Calculated properties

DFT (LDA) run on In7Al2Ni6 (R3) (remark: doubtful: it includes the strain energy of another functional's geometry) finished: mixing energy relative to Ni2In3 and Ni2Al3 in the P-3m1 structure = 40.93 meV/atom